First-principles data

PBEsol ΔSCF on r2SCAN geometries gives substitutional As neighboring substitutional B in diamond cubic Si in #227 (charge 0, atom: B with 3 Si at 2.09 Å and 1 As at 2.19 Å, part of the defect) (remark: such values missed their lab check, which had only other elements; one k-point can split like atoms by about 0.3 eV) a ΔE_B(B 1s) relative to B_Si (q = -1) of 0.89 eV.

HSE06 ΔSCF on r2SCAN geometries gives interstitial B in alpha-quartz SiO2 in P3221 (charge +1, atom: B with 3 O at 1.31 to 1.52 Å, part of the defect) (remark: such values missed their lab check, which had only other elements) a ΔE_B(B 1s) relative to B_Si (q = -1) of 3.15 eV.